{"compound": "AlGaFe2", "space_group": "Pmmm, no. 47", "method": "r2SCAN", "net magnetic moment μ [Bohr magnetons per atom]": 0.00}
{"compound": "T2-V5SiB2", "method": "r2SCAN", "net magnetic moment μ [Bohr magnetons per atom]": 0.00}
{"compound": "CuPd3Zr2", "space_group": "P4mm, no. 99", "method": "r2SCAN", "net magnetic moment μ [Bohr magnetons per atom]": 0.00}
{"compound": "PtBa8O2", "space_group": "C2/m, no. 12", "method": "r2SCAN", "net magnetic moment μ [Bohr magnetons per atom]": 0.08}
{"compound": "Al31Si16SbTe16", "space_group": "P2, no. 3", "method": "HSEsol", "net magnetic moment μ [Bohr magnetons per atom]": 0.00}
{"compound": "chalcostibite CuSbS2", "space_group": "Pnma", "method": "r²SCAN+rVV10", "net magnetic moment μ [Bohr magnetons per atom]": 0.00}
{"compound": "pyrochlore holmium tin oxide", "method": "r2SCAN", "remark": "4f moments left out", "net magnetic moment μ [Bohr magnetons per atom]": 0.00}
{"compound": "Au4MgSc3", "space_group": "R-3m, no. 166", "method": "r2SCAN", "net magnetic moment μ [Bohr magnetons per atom]": 0.00}